[DD-PBE0 on HSE06 geometries] wurtzite ZnO [P63mc], interstitial N, charge +2, spin 1/2, about Cs symmetry, nucleus: Zn with 3 O at 1.92 to 1.93 Å, 2.92 Å from the atom with the most spin, mean of 2 alike (remark: this charge is never the stable one): CQ(⁶⁷Zn) = 42.4 MHz, Voronoi spin population of the atom = 0.005 electrons
[r²SCAN on HSE06 geometries] monoclinic InGaZnO4 (indium gallium zinc oxide) [P2/m], Zn–Zn defect pair (ZnGa–ZnGa), Ga and Zn ordered in rows, charge -1, spin 1/2, about Cs symmetry, nucleus: Zn with 4 O at 1.96 to 2.04 Å, part of the defect, 2.04 Å from the atom with the most spin, mean of 2 alike: CQ(⁶⁷Zn) = 11.8 MHz, Voronoi spin population of the atom = 0.002 electrons